Simulation summary

IrSe2F (C2/m) | DFT (r2SCAN) | mean onsite force constant of the iridium atoms: 364 N/m | mean onsite force constant of the selenium atoms: 178 N/m | mean onsite force constant of the fluorine atoms: 103 N/m
CaZnP (C2/m) | DFT (r2SCAN) | mean onsite force constant of the calcium atoms: 82 N/m | mean onsite force constant of the zinc atoms: 86 N/m | mean onsite force constant of the phosphorus atoms: 111 N/m